Formula; Case; Method; Remark; Δ(V_vac,top − V_vac,bottom) [mV]; Switchable 2D polarization (half the absolute change in out-of-plane dipole moment per unit area) [pC/m]
bilayer WSSe along the AbA BcB → AbA CaC sliding path (bottom layer S-W-Se, top layer Se-W-S, read upward); ε_biaxial = +2%, registry given bottom first, anions in caps; HSE06-D3(BJ) on r2SCAN+rVV10 geometries; not checked against measurements; 80.1; 0.355